An In atom (neighbours O at 2.05, 2.06, 2.10, 2.21 and 2.22 Å; nearest metal Ga at 3.30 Å; 6.01 Å from the defect) at an O vacancy holding one H (charge 0; as H on metal; the missing O was bonded to 2 In and 1 Ga; nearest metals In at 2.0 Å, In at 2.1 Å, Ga at 2.2 Å, Ga at 3.4 Å and In at 3.5 Å) in amorphous InGaZnO4 generated with a cooling rate of 270 K/ps was studied in LAK on r2SCAN geometries (remark: a learned potential made the glass; the structure isn't a minimum in HSE06; this form is never the stable one in HSE06), where its atomic s spin population ρ_s in the PAW sphere equals 0.001 electrons, its p component of the local spin magnetization in the PAW sphere equals 0.002 electrons and its net spin of d character in the atom's projector augmented-wave sphere equals 0.001 electrons.